[r2SCAN + spin-orbit coupling] Sr-In compound Sr3In5 (Cmcm) (remark: The undoped crystal's own electrons and holes change the coefficient by 10 μV/K or more up to 10²¹ per cm³ at 300 K, up to 10²¹ at 600 K and up to 10²¹ at 900 K, and the second set's often at heavier doping and lower temperature too. Those values hang on the overlap, and on giving electrons and holes the same relaxation time. r2SCAN can close a real gap. HSE06 gives these bands no gap): S_undoped(300 K) = 5 μV K⁻¹
[HSE06 + spin-orbit coupling] Y3WB7 (yttrium tungsten boride) (Cmcm): intrinsic Seebeck coefficient along the a axis at room temperature = -37 μV K⁻¹, intrinsic Seebeck coefficient along the b axis at 600 K = -10 μV K⁻¹, intrinsic Seebeck coefficient along the b axis at 900 K = -12 μV K⁻¹
[r2SCAN + spin-orbit coupling] Ge2As2Se5 (P-3m1) (remark: The undoped crystal's own electrons and holes change the coefficient by 10 μV/K or more up to 10¹⁹ per cm³ at 600 K and up to 10¹⁹ at 900 K, and the second set's often at heavier doping and lower temperature too. Those values hang on the gap, and on giving electrons and holes the same relaxation time. r2SCAN usually makes a gap too narrow. HSE06 gives these bands a gap of 0.70 eV): S_undoped(600 K) = 11 μV K⁻¹, S_undoped(900 K) = -2 μV K⁻¹
[HSE06 + spin-orbit coupling] Al5P3Se3 (Pmm2): intrinsic Seebeck coefficient along the a axis at 900 K = 39 μV K⁻¹
[r2SCAN + spin-orbit coupling] ordered SnSe0.2S0.8 (C2/m) (remark: The undoped crystal's own electrons and holes change the coefficient by 10 μV/K or more up to 10¹⁹ per cm³ at 300 K, up to 10²⁰ at 600 K and up to 10²⁰ at 900 K, and the second set's often at heavier doping and lower temperature too. Those values, of which some even have their sign reversed, hang on the gap, and on giving electrons and holes the same relaxation time. r2SCAN usually makes a gap too narrow. HSE06 gives these bands a gap of 0.13 eV): undoped Seebeck coefficient along the second-best conducting direction at 600 K = -30 μV K⁻¹, undoped Seebeck coefficient along the second-best conducting direction at 900 K = -15 μV K⁻¹, undoped Seebeck coefficient along the third-best conducting direction at 900 K = -20 μV K⁻¹
[r2SCAN + spin-orbit coupling] Pb2PdBr6 (lead palladium bromide) (P21/c) (remark: The undoped crystal's own electrons and holes change the coefficient by 10 μV/K or more up to 10¹⁸ per cm³ at 900 K, and the second set's often at heavier doping and lower temperature too. Those values hang on the gap, and on giving electrons and holes the same relaxation time. r2SCAN usually makes a gap too narrow. HSE06 gives these bands a gap of 2.34 eV): S_undoped(900 K) = -25 μV K⁻¹
[r2SCAN + spin-orbit coupling] Ge2AsS2 (C2/m) (remark: The undoped crystal's own electrons and holes change the coefficient by 10 μV/K or more up to 10²¹ per cm³ at 300 K, up to 10²¹ at 600 K and up to 10²¹ at 900 K, and the second set's often at heavier doping and lower temperature too. Those values hang on the overlap, and on giving electrons and holes the same relaxation time. r2SCAN can close a real gap. HSE06 gives these bands no gap): undoped Seebeck coefficient along the third-best conducting direction at room temperature = 5 μV K⁻¹
[HSE06 + spin-orbit coupling] YSc3S6 (yttrium scandium sulfide) (P21/m): undoped Seebeck coefficient along the third-best conducting direction at 900 K = -7 μV K⁻¹